Computed values

ferroelectric orthorhombic (Pca2_1) Hf0.5Zr0.5O2(111) sandwiched between short-circuited Pt(111) electrodes, 6 cation planes thick, ordered alloy, fcc Pt strained to fit the film, abrupt single-domain model, polarization counted from cubic fluorite, with Si in place of all the outermost cations at its top interface, polarized away from the top interface | RPBE on r2SCAN+rVV10 geometries (remark: not checked against measurements; an electrode reconstructed; rough, as the potential in the film isn't linear; the film became distorted at an interface) | electric field in the film perpendicular to the interfaces (positive in the polarisation direction): -6.8 MV/cm
short-circuited Mo(110)/Hf0.5Zr0.5O2(001)/Mo(110) capacitor with a polar Pca2_1 film, 8 cation planes, ordered alloy film, bcc Mo strained in-plane to the film, monodomain with abrupt interfaces, P from cubic fluorite, top electrode's first atomic layer swapped entirely for Pt, down-polarized (away from the top interface) | TASK on r2SCAN+rVV10 geometries (remark: not checked against measurements; an electrode reconstructed) | electric field in the film perpendicular to the interfaces (positive in the polarisation direction): -4.5 MV/cm